First-principles data

- rhombohedral SnAlIr2Hf2MgLi (R3m): HSE calculated smallest direct gap 1.88 eV, calculated SOC-corrected band gap 1.89 eV
- monoclinic YSbF8 (P21), NSP calculation: r2SCAN+rVV10 calculated smallest direct gap 5.90 eV